Calculated properties

- MnCuGa (P6̄m2), (112̄0) surface, d_slab = 6.1 Å: GGA-PBEsol work function 4.64 eV